Computed values

[r2SCAN meta-GGA] orthorhombic Hg2ZnS3 (mercury zinc sulfide) in Cmc2_1 (remark: without LO-TO splitting): highest-frequency Γ mode without LO–TO splitting = 312 cm-1
[r2SCAN meta-GGA] tetragonal Cu2ScO4 (copper scandium oxide) in I4_1/a (remark: without LO-TO splitting): highest-frequency Γ mode without LO–TO splitting = 669 cm-1
[r2SCAN meta-GGA] trigonal ordered Mg0.5Zn0.5Se0.5S0.5 in P3m1 (remark: without LO-TO splitting): highest-frequency Γ mode without LO–TO splitting = 346 cm-1
[r²SCAN+rVV10] orthorhombic Ba3TaAs3O in Pnma (remark: without LO-TO splitting): highest-frequency Γ mode without LO–TO splitting = 682 cm-1